Simulation summary

gaseous AlBr2I, name: dibromoiodoaluminium by ωB97M-V//ωB97X-D3(BJ) -> energy of the optimised cation relative to the vertically ionised molecule -0.37 eV, ΔE_relax (anion, neutral geometry → anion geometry) -1.23 eV
amorphous SiO2 with 4.1 OH per nm², surface O atom (bonded to Si, and to Si of the adsorbate; 0.3 Å below the adsorbate-free surface's top heavy atom; one of 2 alike) beside the adsorbed product of the step O-H* + O-SiHCl2* → (O)2SiHCl* + HCl (earlier: SiHCl3 binds at O-H and loses Cl as HCl), coverage 0.69 per nm² by r2SCAN+rVV10 (remark: one small patch, and a learned potential made the glass; the surface is metastable, as it has a lower form; the product may have lower forms) -> bond distance R(O–Si) 1.62 angstrom, surface–adsorbate O–Si bond length 1.62 angstrom